Simulation summary

[LDA] MoWTaP3 (space group P3m1, trigonal), uniaxially strained by +4.5% along [0001]: strain averaged over the two transverse directions = -1.565 %
[PBE] TiCuAl2 (space group Imm2), +1.5% uniaxial strain along [010] (remark: doubtful): strain averaged over the two transverse directions = -0.308 %
[PBEsol] Sn4Ag2HfCa (space group P4/mmm, tetragonal), uniaxially strained by -1% along [110]: strain averaged over the two transverse directions = 0.271 %
[PBE+D3(BJ)] β-rhenium(IV) chloride, uniaxially strained by +2% along [001]: strain averaged over the two transverse directions = -0.373 %
[PBE+D3(BJ)] MoNbS4 (space group P-6m2, hexagonal), uniaxially strained by -0.75% along [11-20]: strain averaged over the two transverse directions = 0.138 %
[rev-vdW-DF2] W2SeTe3 (space group P3m1), -4.5% uniaxial strain along [1-100]: strain averaged over the two transverse directions = 0.908 %
[PBE+D3(BJ)] Mn2Sb2Te5 (space group P-3m1, trigonal), uniaxially strained by -0.75% along [11-20]: strain averaged over the two transverse directions = 0.216 %
[PBEsol] B8 barium monoxide, uniaxially strained by -0.8% along [1-100]: strain averaged over the two transverse directions = 0.263 %
[PBEsol] Zr2TiHfO8 (space group P-42m, tetragonal), uniaxially strained by -3% along [001]: strain averaged over the two transverse directions = 0.874 %
[r²SCAN] Cu2AgNi (space group I-4m2, tetragonal), uniaxially strained by +2.4% along [110]: strain averaged over the two transverse directions = -0.866 %
[PBEsol] Hf3Zr2C5 (space group R-3m), +2% uniaxial strain along [0001]: strain averaged over the two transverse directions = -0.426 %
[r²SCAN] Ga2AlYN4 (space group I-4, tetragonal), uniaxially strained by +1.6% along [001]: strain averaged over the two transverse directions = -0.623 %
[r²SCAN+D3(BJ)] 2H-tungsten disulphide (space group P6_3/mmc, hexagonal), uniaxially strained by -2.25% along [11-20]: strain averaged over the two transverse directions = 0.403 %
[PBEsol] AlGa5N6 (space group P3m1, trigonal), uniaxially strained by +1% along [11-20]: strain averaged over the two transverse directions = -0.248 %
[PBEsol] In2PAs (space group P-4m2), -1% uniaxial strain along [001]: strain averaged over the two transverse directions = 0.364 %
[PBE] Pb2ZrTiO6 (space group P4mm), -1% uniaxial strain along [001]: strain averaged over the two transverse directions = 0.237 %